DFT results

At the ωB97M-V//r2SCAN+rVV10 with a CCSD(T) cluster correction level, the reaction O-H* + SiCl4 → O-SiCl3* + HCl (first ligand exchange) on OH-terminated amorphous SiO2 (4.1 OH/nm²) (1.45 nm² supercell) (remark: r2SCAN+rVV10 missed its lab check on barriers; one patch of a glass that a learned potential made) shows an activation barrier relative to the adsorbed state of 1.27 eV, a transition state energy with respect to the isolated reactants of 0.64 eV, a barrier for the back reaction of the adsorbed products of 1.36 eV and an overall barrier height, largest energy difference between any state and a later, higher one, counting desorption of 1.27 eV. According to rev-vdW-DF2//r2SCAN+rVV10, the reaction Hf(OtBu)4 → C16H35HfO4* + H* (by C-H scission; Hf(OtBu)4 = tetrakis(tert-butoxo)hafnium) at a full inhibitor layer of acetylacetone (enol) (bound by Hacac → C5H7O2* + ½ H2; 2.7 per nm²), less one molecule per cell, on bare (110) face of tungsten (surface cell area 1.48 nm²) (remark: not checked against measurements; its electronic state is in doubt) has an activation energy from the adsorbed state of 0.68 eV. According to optB88-vdW//r2SCAN+rVV10, the reaction Ru(chd)(CO)3 → C9H7O3Ru* + H* (by C-H scission; Ru(chd)(CO)3 = tricarbonyl(1,3-cyclohexadiene)ruthenium) on bare (111) face of platinum (surface cell area 1.07 nm²) (remark: r2SCAN+rVV10 missed its lab check on barriers; its electronic state is in doubt; the adsorbed molecule has a nearly broken bond) has an activation energy from the adsorbed state of 0.68 eV. At the RPBE//r2SCAN+rVV10 level, the reaction GeH4(g) + Cl* → H* + GeH3Cl(g) (exchange with a surface group; the two bonds swap partners) at a surface Si atom on Cl-terminated Si(001)-(2×1) under −1.5% biaxial strain (2.29 nm² supercell) (remark: not checked against measurements) shows an activation barrier relative to the adsorbed state of 2.18 eV, a transition state energy with respect to the isolated reactants of 2.25 eV and a barrier for the back reaction of the adsorbed products of 1.12 eV. At the r2SCAN on r2SCAN+rVV10 geometries level, the reaction P-O + NH3 → P-NH2 + H-O of one molecule with one P-O bond in B/P co-doped amorphous silica (3 B and 2 P per 14 Si, Si28B6P4O75 supercell) (at the bond with the lowest TS energy found) (remark: barely checked against measurements; the glass is a bond-switching model; probably about 0.2 eV too low, to judge by coupled cluster on molecules; includes the molecule's move from another atom, where it may react more easily) shows an activation energy relative to the molecule's lowest-energy state next to the bond of 1.95 eV. At the rev-vdW-DF2//r2SCAN+rVV10 level, the reaction OH* + aniline → NHPh* + H2O (surface group's replacement) on hydroxylated beta-Ga2O3 (010) surface with 5.8 terminal and 5.8 bridging OH groups per square nanometre (1.37 nm² supercell) (remark: not checked against measurements; a higher saddle may lie on the way; the barrier may be largely the molecule's release from another site) shows an activation barrier relative to the adsorbed state of 1.00 eV, a transition state energy with respect to the isolated reactants of -0.16 eV, a barrier for the back reaction of the adsorbed products of 0.05 eV and an overall barrier height, largest energy difference between any state and a later, higher one, counting desorption of 1.36 eV. At the r2SCAN+rVV10 level, the reaction C5H13O2Si* + H* → C3H8 + C2H6O2Si* at a full inhibitor layer of trimethoxy(propyl)silane (bound by Si(nPr)(OMe)3 + H* → SiC5H13O2* + CH4O; 2.0 per nm²) on a-TiO2 with a surface OH coverage of 4.1 per nm² (surface cell area 1.46 nm²) (remark: this method missed its lab check on layers' densities and losses; a higher saddle may lie on the way; one patch of a glass that a learned potential made; other bonds change too) shows an Ea of 1.93 eV. According to HSE06-D3(BJ)//r2SCAN+rVV10 with a CCSD(T) cluster correction, the reaction Cl* + H* → HCl(g) (recombinative desorption) at two neighbouring rebonded atoms at a step's foot (Ge-Cl and Ge-H) on otherwise Cl-passivated Si(001)-2×1 surface with rebonded SB steps (4.73 nm² supercell) (remark: r2SCAN+rVV10 missed its lab check on barriers; a state with two lone dangling bonds may have a lower, spin-polarized form; the saddle may be that of another motion) has an Ea of 1.97 eV and a barrier for the back reaction of the adsorbed products of 0.06 eV. According to HSE06-D3(BJ)//r2SCAN+rVV10, the reaction BH3(g) → BH2* + H* (dissociative adsorption) at neighbouring atoms of two dimers in one row (bare Ge and bare Ge) on clean Ge(001)-2×1 (2.56 nm² cell) (remark: r2SCAN+rVV10 missed its lab check on barriers) has an activation barrier relative to the adsorbed state of 0.75 eV, a transition state energy with respect to the isolated reactants of -0.70 eV and a backward reaction barrier of 0.49 eV. At the HSE06-D3(BJ)//r2SCAN+rVV10 level, the ligand transfer F* + SiCl2(CH3)2 → Cl* + SiFCl(CH3)2, which hands Cl to a top Al atom (originally bonded to 3 O and 3 F) on fluorinated α-phase Al2O3(0001) with 15.3 F per square nanometre (1.37 nm² supercell) (remark: r2SCAN+rVV10 missed its lab check on barriers; a surface atom is also pulled from its site) shows an activation barrier relative to the adsorbed state of 2.97 eV, a TS energy relative to separated reactants of 2.54 eV and an ETS − E_products(ads) of 1.10 eV. According to rev-vdW-DF2//r2SCAN+rVV10, the reaction BuSH → SBu* + H* (by S-H scission, on the surface's metal atoms; BuSH = butanethiol) on TiN(100) (clean surface) (surface cell area 1.16 nm²) (remark: r2SCAN+rVV10 missed its lab check on barriers; a structure isn't fully relaxed) has an activation energy from the adsorbed state of 0.72 eV and a TS energy relative to separated reactants of -0.21 eV. At the optB88-vdW//r2SCAN+rVV10 level, the reaction SiMe3(NMe2) → SiMe3* + NMe2* (SiMe3(NMe2) = (dimethylamino)trimethylsilane) on bare TiC(100) (1.21 nm² cell) (remark: r2SCAN+rVV10 missed its lab check on barriers) shows an activation energy from the adsorbed state of 1.46 eV and a TS energy relative to separated reactants of 0.36 eV. At the r2SCAN+rVV10 level, the ligand transfer F* + SiCl4 → Cl* + SiFCl3, which hands Cl to the added Al atom (originally bonded to 5 F) on α-AlF3(01-12) decorated with a single added AlF3 unit (1.92 nm² supercell) (remark: this method missed its lab check on barriers; a higher saddle may lie on the way; the barrier may be largely the molecule's release from another site) shows an activation barrier relative to the adsorbed state of 1.25 eV, a TS energy relative to separated reactants of 0.54 eV and an ETS − E_products(ads) of 0.97 eV. At the RPBE//r2SCAN+rVV10 level, the etch step *NbF3 + *F → NbF4(g) (the Nb is an adatom, and takes F from the terrace) on Nb(110) with its terrace covered by 7.3 F per nm² (1.23 nm² supercell) (remark: not checked against measurements; the saddle may be that of another motion) shows an Ea of 0.26 eV and an ETS − E_products(ads) of 0.33 eV. According to rev-vdW-DF2//r2SCAN+rVV10, the reaction H2 → H* + H* on NiAl(110) (clean surface) (surface cell area 0.92 nm²) (remark: r2SCAN+rVV10 missed its lab check on barriers) has an activation energy from the adsorbed state of 0.11 eV and a TS energy relative to separated reactants of 0.20 eV. At the r2SCAN+rVV10 level, the reaction N-AlMe(OiPr)* + H → N-AlMe* + iPrOH (ligand's removal by a hydrogen atom; following N-H* + AlMe2(OiPr) → N-AlMe(OiPr)* + CH4; the grafted Al is bonded to one N and one NH2 of the surface) on AlN(10-10), with one NH2 on each top Al and one H on each top N (0.93 nm² cell) (remark: not checked against measurements) shows an activation barrier relative to the adsorbed state of 0.65 eV, a transition state energy with respect to the isolated reactants of 0.36 eV, a barrier for the back reaction of the adsorbed products of 0.03 eV and an overall barrier height, largest energy difference between any state and a later, higher one, counting desorption of 0.97 eV. At the RPBE//r2SCAN+rVV10 level, the reaction phenol → OPh* + H* (by O-H scission) on bare (110) face of molybdenum (surface cell area 1.12 nm²) (remark: r2SCAN+rVV10 missed its lab check on barriers) shows an activation energy from the adsorbed state of 0.33 eV and a TS energy relative to separated reactants of -0.55 eV. At the rev-vdW-DF2//r2SCAN+rVV10 level, the reaction O-H* + Ru(EtCp)2 → O-Ru(EtCp)* + EtCpH (Ru(EtCp)2 = bis(ethylcyclopentadienyl)ruthenium) at a full inhibitor layer of acetylacetone (enol) (bound by Hacac + OH* → C5H7O2* + H2O; 3.3 per nm²) on a-HfO2 with a surface OH coverage of 6.7 per nm² (surface cell area 1.19 nm²) (remark: not checked against measurements; a higher saddle may lie on the way; a surface atom is drawn up, over an unknown barrier; an unconfirmed saddle; crowded by its periodic images; one patch of a glass that a learned potential made) shows an activation energy from the adsorbed state of 4.19 eV. At the ωB97M-V//r2SCAN+rVV10 level, the reaction NMe3 → C3H9N* (in which the surface's N-Si bond parts; NMe3 = trimethylamine) on a-Si3N4 with an areal density of 4.3 per nm² for NH2 and 4.3 per nm² for NH (surface cell area 1.16 nm²) (remark: r2SCAN+rVV10 missed its lab check on barriers; its edge-sharing tetrahedra may be unusually reactive; one patch of a glass that a learned potential made; the slab has a lower form) shows an activation energy from the adsorbed state of 1.24 eV and a TS energy relative to separated reactants of 0.64 eV. According to ωB97M-V//r2SCAN+rVV10, the reaction O-H* + HfCpCl3 → O-Hf(C5H5)Cl2* + HCl (HfCpCl3 = trichloro(cyclopentadienyl)hafnium) on hydroxylated monoclinic ZrO2(-111), with 4.5 bridging OH per nm² (1.33 nm² cell) (remark: r2SCAN+rVV10 missed its lab check on barriers; a higher saddle may lie on the way; an unconfirmed saddle; includes a rearrangement of the surface) has an activation energy from the adsorbed state of 1.64 eV. According to RPBE//r2SCAN+rVV10, the reaction Zn (adatom) + Ga (top layer) → Zn (top layer) + Ga (adatom) (an adatom's exchange into the top layer) on GaAs(110) clean surface (1.35 nm² supercell) (remark: not checked against measurements) has an Ea of 1.09 eV and a backward reaction barrier of 0.94 eV. At the RPBE//r2SCAN+rVV10 level, the ligand transfer O* + NbF5 → O-NbF4* + F*, which hands F to a top Mg atom (originally bonded to 5 O) on clean MgO(100) slab (1.41 nm² supercell) (remark: not checked against measurements; a higher saddle may lie on the way; a lower path may exist; the saddle may be that of another motion) shows an activation barrier relative to the adsorbed state of 2.21 eV, a TS energy relative to separated reactants of 0.67 eV and a backward reaction barrier of 0.09 eV. According to rev-vdW-DF2//r2SCAN+rVV10, the reaction Pb (adatom) + Si (top layer) → Pb (top layer) + Si (adatom) (an adatom's exchange into the top layer) on clean Si(001)-2×1 at an in-plane strain of −1.5% (2.29 nm² supercell) (remark: not checked against measurements; a higher saddle may lie on the way; a structure isn't fully relaxed) has an Ea of 1.32 eV and a backward reaction barrier of 0.94 eV. According to ωB97M-V//r2SCAN+rVV10, the ligand transfer Cl* + HCOOH → HCOO* + HCl, which hands HCOO to a top Zn atom (originally bonded to 4 Cl) on δ-ZnCl2(100) (1.82 nm² cell) (remark: r2SCAN+rVV10 missed its lab check on barriers; a lower path may exist) has an activation barrier relative to the adsorbed state of 1.21 eV, a TS energy relative to separated reactants of 0.74 eV, an ETS − E_products(ads) of 0.75 eV and a maximum energy climb along the path through desorption, from any state to a later one of 1.21 eV.